Simulation summary

Crystal & Symmetry & System & Method & Remark & Result \\
\hline
Bi$_{4}$SiSe$_{7}$ & #164 & missing Se atom, Wyckoff position 2d (1/3, 2/3, 0.66) & DD-RSH-CAM & By its imaginary polar vibration the perfect crystal would distort at 0 K, and these numbers are for the undistorted form & transition level above valence band (+2/0) 0.50 eV; transition level below conduction band (+2/0) 0.17 eV \\
palmierite (potassium lead sulfate) & - & substitutional Cl on the O site, Wyckoff position 6c at (0, 0, 0.33) & r2SCAN with HSE06 band edges & - & transition level above valence band (+1/0) 2.91 eV; transition level below conduction band (+1/0) 3.15 eV; transition level above valence band (0/-1) 2.96 eV; transition level below conduction band (0/-1) 3.11 eV \\
DyTlSe$_{2}$ & #166 & Se self-interstitial & HSE06 & further charges may be stable; 4f levels left out & transition level above valence band (0/-2) 0.78 eV; transition level below conduction band (0/-2) 0.92 eV \\
Sr$_{4}$Ba$_{3}$O$_{7}$ & #71 & substitutional Cl on the O site, Wyckoff 4j, x = 0.5, y = 0, z = 0.36 & r2SCAN with HSE06 band edges & further charges may be stable & transition level above valence band (+1/0) 3.85 eV \\